rock-salt barium oxide (Fm-3m), under biaxial strain of +1% in the (001) plane | r2SCAN meta-GGA (remark: doubtful: two programs disagree under PBEsol) | lowest zone-center optical phonon frequency (negative if imaginary): 78.26 cm^-1
Al2Ru3W (P4/mmm), under biaxial strain of +1% in the (100) plane | HSE06 hybrid DFT | lowest zone-center optical phonon frequency (negative if imaginary): 108.2 cm^-1
Ti3Mo2Pt (P4/mmm) | r2SCAN meta-GGA | lowest zone-center optical phonon frequency (negative if imaginary): 66.09 cm^-1
TlPt5 (Cmmm) | PET-OMat-S (machine-learned potential) | lowest zone-center optical phonon frequency (negative if imaginary): 64.39 cm^-1
AgSr2 (Pnnm), 4 GPa | DFT (PBEsol) | lowest zone-center optical phonon frequency (negative if imaginary): 24.02 cm^-1
silica (SiO2) (P21/c), under biaxial strain of -1.6% in the (001) plane | r2SCAN meta-GGA | lowest zone-center optical phonon frequency (negative if imaginary): 27.15 cm^-1 | one-third of the trace of the high-frequency dielectric tensor: 2.222 | polarization-averaged long-wavelength refractive index: 1.490; vs lab value: unstrained SiO2 (quartz, P3121): refractive index = 1.553 (at 589.3 nm, 293 K); unstrained SiO2 (α-quartz, P3121): electronic permittivity = 2.4
TaPdGe (P63mc) | PET-MAD-S 1.6 (machine-learned potential) | lowest zone-center optical phonon frequency (negative if imaginary): 68.83 cm^-1
ZnPtHf4 (Cmmm) | HSE06 hybrid DFT | lowest zone-center optical phonon frequency (negative if imaginary): 36.66 cm^-1
Au2HgSiSSe3 (Cm) | HSE06 hybrid DFT | lowest zone-center optical phonon frequency (negative if imaginary): 15.54 cm^-1
SnZrHfSe6 (P312) | rVV10 | lowest zone-center optical phonon frequency (negative if imaginary): 34.42 cm^-1
Mg5HgS4Te2 (R3) | HISS | lowest zone-center optical phonon frequency (negative if imaginary): 44.06 cm^-1
Ru2Si (Fm-3m) | r2SCAN meta-GGA | lowest zone-center optical phonon frequency (negative if imaginary): 193.3 cm^-1